First-principles data

When the (010) surface of intermetallic FePdNi in Imm2 (film 7.0 angstroms in thickness) is calculated with BLYP, the DOS within ~0.2 eV of E_F is 1.114 states/eV per atom, the spin polarization P close to the Fermi level is -74.02 % and the maximum atom-resolved spin moment is 3.146 μB.